Computed values

| crystal | symmetry | system | method | remark | result | lab value |
|---|---|---|---|---|---|---|
| BaMg2PtSi (barium magnesium platinum silicide) | I4mm | neutral interstitial Si, 25 atoms/cell | DFT (r2SCAN) | - | largest shift of a host atom 2.415 Å | - |
| Ti2FeCoSb2 (titanium iron cobalt antimonide) | I-42d | (1 1 0) facet, t_film = 8.3 Å | DFT-PBEsol | - | work function 4.25 eV | - |
| Ti-Fe-Ir compound Ti2FeIr | P4/mmm | - | DFT-PBEsol | - | density of states within about 0.4 eV of the Fermi level 0.765 states/eV per atom; spin polarisation near the Fermi level 32.62 %; largest spin moment on one atom 0.942 μB | - |
| rhombohedral Ni3Se2 | R32 | - | DFT-PBEsol | - | density of states within about 0.2 eV of the Fermi level 0.407 states/eV per atom | - |
| SrAg2Te2 (strontium silver telluride) | P-3m1 | (10-11) facet, t_film = 10.6 Å | N12 | - | ionization potential 4.08 eV | - |
| Au-Ag-Al compound AuAg4Al | Cmmm | (0 1 0) facet, t_film = 12.5 Å | hybrid DFT (HSE06) | - | density of states within about 0.2 eV of the Fermi level 0.255 states/eV per atom | - |
| AuAg2SiSe4 | I-42m | Sb replacing Si, substituted fraction x = 1/4 | hybrid DFT (HSE06) | - | density of states within about 0.4 eV of the Fermi level 0.418 states/eV per atom | - |
| Lu-Cu-Al compound LuCuAl | P-62m | (10-10) facet, t_film = 6.0 Å | DFT (r2SCAN) | - | work function 3.39 eV | - |
| titanium oxybromide | Pmmn | Se replacing Br, substituted fraction x = 1/8 | DFT (LDA) | - | density of states within about 0.4 eV of the Fermi level 0.666 states/eV per atom | - |
| KNaPb2Br6 | R3 | neutral Pb vacancy (site 2 of 2), 30-atom cell, from the pure elements | DFT (LDA) | doubtful: it includes the strain energy of another functional's geometry | defect formation energy 3.84 eV | - |
| Sc-Ni-Au compound Sc3NiAu2 | P4/mmm | Pt replacing Au, substituted fraction x = 1/8 | vdW-DF-cx | doubtful: it includes the strain energy of another functional's geometry | substitution energy -0.86 eV | - |
| AsTe2 | C2/m | - | DFT (r2SCAN) | - | volume 33.1 Å³ per atom | - |
| Sr4PSbICl | P2/m | - | TM | - | energy of formation -1.54 eV per atom | - |
| Mg-Sc-Cu compound MgScCu2 | - | (10-10) thin film, film thickness ~11 Å, plane indexed on the ordered lattice, Pd replacing the outermost Cu atoms | DFT-PBEsol | - | calculated band gap 0.00 eV | - |
| Ge3Sb2SeTe5 | Cm | - | HSEsol | doubtful | density of states within about 0.4 eV of the Fermi level 0.209 states/eV per atom | - |
| Cd3Hg4ZnS8 (cadmium mercury zinc sulfide) | Pm | neutral S-site vacancy (site 4 of 8), 32 atoms/cell | DFT (r2SCAN) | - | mean outward shift of the defect site's first shell of neighbours -0.160 Å; largest shift of a host atom 1.734 Å | - |
| In3Ga3Al2As8 (indium gallium aluminum arsenide) | R3m | neutral antisite Al on the In sublattice (site 1 of 3), relative to the pure elements, supercell of 64 atoms | r²SCAN+D3(BJ)-ATM | - | defect formation energy -0.60 eV | - |
| Cr-Pt-Pd compound CrPt2Pd | P4/mmm | - | PBEsol+DMFT | - | largest lasting moment of a d shell in the paramagnet 3.520 μB; largest instantaneous moment of a d shell 3.764 μB | - |
| Al3InPSb3 | Pm | - | DFT (r2SCAN) | - | energy of formation -0.30 eV per atom | - |
| Fe8Co2Si (iron cobalt silicide) | C2/m | - | DFT (r2SCAN) | - | volume 11.5 Å³ per atom | - |
| Si8C7Ge | F-43m | neutral C-site vacancy (site 2 of 2), 64 atoms/cell | DFT (r2SCAN) | doubtful | net spin moment of the cell 0.250 μB; largest spin moment on one atom 0.015 μB | - |
| La3Cu2BiO8 (lanthanum copper bismuth oxide) | P4mm | Fe replacing Cu (site 1 of 2), substituted fraction x = 1/4 | DFT-PBEsol | doubtful | spin polarisation near the Fermi level -34.11 %; net spin moment of the cell 3.346 μB | - |
| TaNb4Ge3 (tantalum niobium germanide) | C2/c | neutral antisite Nb on the Ta sublattice, relative to the pure elements, supercell of 32 atoms | DFT (r2SCAN) | - | defect formation energy -0.16 eV | - |
| Ga4NPAs2 | Amm2 | Te substituting for As, 1 in 8 | PET-MAD-S 1.6 (machine-learned potential) | - | substitution energy 0.40 eV | - |
| BeAg2SnS4 (beryllium silver tin sulfide) | I-4 | (1 0 0) facet, t_film = 11.3 Å | DFT-PBEsol | - | calculated band gap 1.22 eV | - |
| Ag2Zn2TeO6 | C2/m | - | DFT-PBEsol | - | lowest optical phonon at the zone centre (negative if imaginary) 57.38 cm⁻¹ | - |
| Mg-Bi compound Mg15Bi | P-6m2 | neutral Mg-site vacancy (site 4 of 5), Bi-rich limit, 32-atom supercell | PET-OMat-S (machine-learned potential) | - | defect formation energy 0.45 eV | - |
| Hf-Ti-Mn-Ir compound Hf2Ti2Mn3Ir | Pmmm | - | DFT-PBEsol | - | density 11.61 g/cm³; mean distance to the nearest neighbour 2.631 Å; lattice constant a 3.075 Å; lattice constant b 4.341 Å; lattice constant c 8.677 Å; mean distance from Hf to its 8 nearest neighbours 2.660 Å | - |
| CdO | I4/mcm | (110) surface, 10.8 Å film | hybrid DFT (HSE06) | - | surface energy 0.64 J/m² | CdO (Fm-3m): mean surface energy = 0.5 J/m² (rough surface enthalpy from heat of dissolution of powder, heat of solution calorimetry) |
| Al5P2Sb3(11-20) | R3m | t_film = 4.2 Å | DFT-PBEsol | - | surface energy 0.53 J/m² | - |
| Ca-Hf-Ir compound CaHf2Ir2 | I4/mmm | (1 0 0) facet, t_film = 4.4 Å | r²SCAN+SOC | doubtful | density of states within about 0.2 eV of the Fermi level 0.833 states/eV per atom | - |
| MgVO3 (magnesium vanadium oxide) | Cmcm | (1 1 0) facet, t_film = 9.3 Å | PBEsol+SOC | - | net moment 0.20 μB per atom | - |